Within hybrid DFT (HSE06), Sc substituting for Ti in TiNb4WC4 (P-1) (1 in 4) is found to have an energy of substitution of 0.37 eV.
Within PET-OMat-S (machine-learned potential), a barium-on-lanthanum substitution in Cl₆LaRb₃ (R3̄) (sublattice concentration 1/4) is found to have an energy of substitution of 2.05 eV.